Simulation summary

According to MACE-MPA-0 (machine-learned potential), AlBGaP3 [P3m1, #156] has a Hill-averaged shear modulus GH of 38.01 GPa, a VRH-averaged elastic modulus E of 100.2 GPa, a C11 of 139.7 GPa, a C12 of 69.56 GPa, a C13 of 56.09 GPa and a C33 of 183.7 GPa.
According to HISS, PdCuAsSe [P4/nmm] has a calculated energy band gap of 0.00 eV.